Calculated properties

Mn2Sn3O8 (C2/m), (110) surface, 10.5 Å film by HSE12s => largest spin moment on one atom 4.410 μB
akimotoite (MgSiO3) (R-3), W substituting for Mg, 1 in 14 by PBEsol (remark: doubtful: two programs disagree under PBEsol) => largest spin moment on one atom 1.036 μB
AmOCl (americium oxychloride) (#129) by r2SCAN => largest spin moment on one atom 5.439 μB
double perovskite Ca$_2$CoTeO$_6$, (010) face, 8.4 Å film by rMS-RPBEl => largest spin moment on one atom 2.838 μB